Calculated properties

crystal	symmetry	system	functional	remark	result
MnCrAl2O4Cl4	Fmm2, no. 42	-	vdW-DF-cx	-	net spin moment 0.58 μ_B/atom
Li2Y	Fd-3m, no. 227	neutral Li on the Y site, supercell of 24 atoms	DFT-r2SCAN	doubtful: the average over energy may be far from the value at the Fermi level itself, and can even change the other way	density of electronic states g(E) within roughly 0.4 eV on either side of the Fermi level 0.837 states/eV per atom
Ti2SiGe(1 0 0)	C2/m, no. 12	4.3-Å-thick slab	DFT-PBEsol	-	mean nearest-neighbour distance 2.612 Å; separation of the film's two opposite outermost atomic planes 2.202 Å; minimum distance between any two atoms 2.594 Å
Nb3Sb	P42/mmc, no. 131	Ti on the Nb site (site 2 of 2), -1.6% equibiaxial strain parallel to (001), Ti doping level 16.7%	DFT-PBE	doubtful	density of electronic states g(E) within roughly 0.4 eV on either side of the Fermi level 0.792 states/eV per atom